1. ordered W₀.₇₅Mo₀.₂₅S₁.₇₅Te₀.₂₅, two-dimensional structure, isotropic in-plane strain of +2.4%: GFN1-xTB (tight binding) hole mass (harmonic mean over directions) 1.175 m_e, energy relative to the unstrained cell 12.48 meV/atom, mean in-plane stress, positive in tension 2.627 N/m
2. ordered ZnSe₀.₅Te₀.₅ [P3m1, no. 156]: r2SCAN hole mass (harmonic mean over directions) 0.279 m_e, energy relative to the P-4m2 structure 10.41 meV/atom
3. ordered In₀.₂₅Ga₀.₂₅Al₀.₅P [Cm, no. 8], (001) biaxial strain, ε∥ = -4.5%, ε⊥ = 0: LDA hole mass (harmonic mean over directions) 0.291 m_e
4. ZrSSe, sheet: WC hole mass (harmonic mean over directions) 0.193 m_e